{"formula": "beta-Ga2O3", "case": "Al_Ga–Ga_i complex, q = +1, 4-coordinate Ga site, point group Cs", "xc": "HSE06 at r2SCAN's lattice", "remark": "the structure may be metastable in r2SCAN", "mean distance from Al to 3 O neighbours (for the defect's Al) [Å]": 1.740}
{"formula": "InGaZnO4", "sg": "P2/m", "case": "W_In–V_Ga complex, Ga and Zn ordered in rows, charge +1, spin 1/2, on the In site with 6 O at a mean 2.19 Å, about C1 symmetry, nucleus: Zn with 4 O at 1.95 to 2.00 Å, 1.96 Å from the atom with the most spin", "xc": "PBEsol on HSE06 geometries", "remark": "not fully relaxed; the isotropic part lacks core polarization", "isotropic ⁶⁷Zn hyperfine coupling a [MHz]": -15.7, "axial ⁶⁷Zn hyperfine coupling b (A∥ = a + 2b) [MHz]": -2.60}
{"formula": "amorphous SiO2 with 4.1 × 10¹⁴ Si-CH3 groups/cm²", "case": "etch step (*O)2Si(CH3)2 + HF(g) → (*O)2SiF(CH3) + CH4(g) (HF replacing CH3), Si site with initial bond lengths Si-O 1.64, 1.65 Å and Si-C 1.84, 1.85 Å, breaking the 1.84 Å bond, 1.45 nm² cell", "xc": "r2SCAN+rVV10", "remark": "one patch of a glass that a learned potential made; one site of one small amorphous model; charges from the smooth valence density", "Bader charge of the reacting Si atom at the transition state [e]": 3.05, "Bader charge of the reacting C atom at the transition state [e]": -0.66, "Bader charge of the reacting F atom at the transition state [e]": -0.80, "Bader charge of the reacting H atom at the transition state [e]": 0.41}
{"formula": "otherwise adsorbate-free Si(001)-2×1 at +3.0% in-plane strain", "case": "reaction H* + H* → H2(g) (recombinative desorption) at the two atoms of one dimer (Si-H and Si-H), periodic surface cell, 2.51 nm²", "xc": "transition-state theory on RPBE//r2SCAN+rVV10", "remark": "r2SCAN+rVV10 missed its lab check on barriers", "log10 of the rate constant of crossing the barrier in s⁻¹ (400 °C)": -3.4, "log10 of the rate constant of crossing the barrier in s⁻¹ (600 °C)": 0.5, "log10 of the rate constant of crossing the barrier in s⁻¹ (800 °C)": 2.9, "log10 of the rate constant of crossing the barrier in s⁻¹ (1000 °C)": 4.6}
{"formula": "silver at the Σ5 [001](310) symmetrical tilt grain boundary in fcc copper", "case": "on Cu sites, solute coverage 4.95 atoms/nm²", "xc": "r2SCAN", "shortest Ag-Cu distance [Å]": 2.64, "Bader charge of the Ag solute [e]": -0.03, "expansion normal to the boundary, relative to the clean one [Å]": 0.15}
{"formula": "2H-MoS2", "sg": "P6_3/mmc", "case": "point defect La_Mo", "xc": "HSE06", "remark": "not checked against measurements", "highest stable charge [e]": 0.00}
{"formula": "non-crystalline AlF3", "case": "reaction Al* + F* + H2(g) → AlH* + HF(g) at a top Al atom (originally bonded to 5 F), 1.39 nm^2 surface supercell", "xc": "HSE06-D3(BJ)//r2SCAN+rVV10", "remark": "not checked against measurements; one site of one small amorphous model", "reaction energy of the ligand's uptake [eV]": 1.61}
{"formula": "amorphous 2:1:1 indium-gallium-zinc oxide", "case": "O atom (bonded to 1 In and 2 Ga; to 1 In, 2 Ga and 1 Zn without the defect; 2.46 Å from the defect) at an O vacancy holding two H (charge +2; as one H on metal and a hydroxyl; the missing O was bonded to 1 In, 1 Ga and 1 Zn; nearest metals Ga at 1.8 Å, Zn at 2.1 Å, In at 2.1 Å, Ga at 3.0 Å and Zn at 3.6 Å)", "xc": "r2SCAN", "remark": "such values missed their lab check; a learned potential made the glass; includes a lasting rearrangement of the glass", "quadrupole coupling C_Q of ¹⁷O [MHz]": 4.77, "field-gradient asymmetry η": 0.66}